DFT results

1. Ru(0001) fully covered with fcc-site H, surface Ru atom (bonded to 2 H and 9 Ru, and to Al of the adsorbate; level with the adsorbate-free surface's top heavy atom; one of 2 alike) beside reacted AlMe2(OiPr) (split into C4H10AlO (on Ru) and CH4 (with H from the slab, with no bond to the surface)), θ = 0.99 nm⁻²: RPBE ΔSCF on r²SCAN+rVV10 geometries (remark: its lab check passed, but had no case like this; other products may be lower) core-level Ru 3d5/2 binding energy (from the Fermi level, calibrated to one measured line) 279.68 eV, core-level Ru 3d5/2 binding-energy shift (relative to the substrate's own line) -0.31 eV
2. bare, unpassivated (110) RuAl, surface Ru atom (bonded to H, 6 Al and 4 Ru, and to C of the adsorbate; level with the adsorbate-free surface's top heavy atom) beside reacted Sn(NMe2)4 (split into C6H18N3Sn (on Al and Ru) and C2H6N (on Al and Ru)), θ = 1.00 nm⁻²: RPBE ΔSCF on r²SCAN+rVV10 geometries (remark: its lab check passed, but had no case like this; its calibration, in a metal, may not carry over; other products may be lower) core-level Ru 3d5/2 binding energy (from the Fermi level, calibrated to one measured line) 278.62 eV